We ran r²SCAN+SOC on a monoclinic Au6Ag2In(100) slab (C2/m) (slab thickness = 8.7 Å) and found that its electron work function is 4.71 eV.
We ran MS0 on a substitutional iridium impurity at the zirconium site (Ir_Zr) in Ruddlesden-Popper Ba2ZrO4 (substituted fraction x = 1/5) and found that its total spin moment per cell is 1 Bohr magnetons and its max. atomic spin moment ms is 0.616 Bohr magnetons.